Calculated properties

3C-carborundum, +2% (111) biaxial strain by CHGNet 0.3.0 (machine-learned potential) -> energy relative to the unstrained cell 8.492 meV/atom, mean in-plane stress, positive in tension 6.490 GPa
Hf2NiCu (space group #38), +0.8% (010) biaxial strain by PET-OMat-S (machine-learned potential) -> energy relative to the unstrained cell 1.191 meV/atom, mean in-plane stress, positive in tension 1.381 GPa
Ti4VCN4 (space group Immm), -0.8% biaxial strain in the (001) plane by MACE-MPA-0 (machine-learned potential) -> energy relative to the unstrained cell 2.228 meV/atom, mean in-plane stress, positive in tension -4.784 GPa
akimotoite (magnesium metasilicate) (space group #148), -3% (0001) biaxial strain by r²SCAN -> energy relative to the unstrained cell 31.20 meV/atom, mean in-plane stress, positive in tension -19.37 GPa
CaV2O6 (calcium metavanadate) (space group #12), -1% [001] uniaxial strain by SevenNet-l3i5 (machine-learned potential) -> energy relative to the unstrained cell 0.255 meV/atom, uniaxial stress, positive in tension -0.513 GPa
P4S5 (tetraphosphorus pentasulfide) (space group #11), +0.75% [001] uniaxial strain by PET-OMAD-S+D3(BJ) (machine-learned potential) -> energy relative to the unstrained cell 0.125 meV/atom, uniaxial stress, positive in tension 0.251 GPa
NaLiCrO4 (space group #63), [001]–[100] shear strain: +2.25% by PET-OMat-S (machine-learned potential) -> energy relative to the unstrained cell 0.532 meV/atom, shear stress 0.568 GPa
SnSi2 (space group #12), +1% [001] uniaxial strain by MACE-MPA-0 (machine-learned potential) -> energy relative to the unstrained cell 0.595 meV/atom, uniaxial stress, positive in tension 0.768 GPa
PtCu6 (space group #166), -2% (0001) biaxial strain by GFN1-xTB (tight binding) -> energy relative to the unstrained cell 4.430 meV/atom, mean in-plane stress, positive in tension -2.618 GPa
ordered Ge1.5Si1.5N4 (space group #6), -0.5% (100) biaxial strain by GGA-PBEsol -> energy relative to the unstrained cell 0.803 meV/atom, mean in-plane stress, positive in tension -2.044 GPa
Ni3GeSi2 (space group #11), +2% biaxial strain in (001), no Poisson relaxation by PET-OMat-S (machine-learned potential) -> energy relative to the unstrained cell 10.18 meV/atom, mean in-plane stress, positive in tension 6.338 GPa
Li2TaNbO6 (space group #12), +2.4% [100] uniaxial strain by PET-OMat-S (machine-learned potential) -> energy relative to the unstrained cell 3.120 meV/atom, uniaxial stress, positive in tension 3.291 GPa
CdHgSeTe (space group #156), -1% [0001] uniaxial strain by PET-OMAD-S (machine-learned potential) -> energy relative to the unstrained cell 0.572 meV/atom, uniaxial stress, positive in tension -0.567 GPa
PbCd6HgSe8 (space group #6), +0.5% (001) biaxial strain by LDA -> energy relative to the unstrained cell 0.290 meV/atom, mean in-plane stress, positive in tension 0.321 GPa
In2Ga3N2As3 (space group #44), +0.5% [100] uniaxial strain by r2SCAN+D3(BJ) -> energy relative to the unstrained cell 0.176 meV/atom, uniaxial stress, positive in tension 0.624 GPa
SnSi5 (space group #156), -1.2% (0001) biaxial strain by r²SCAN -> energy relative to the unstrained cell 4.088 meV/atom, mean in-plane stress, positive in tension -2.464 GPa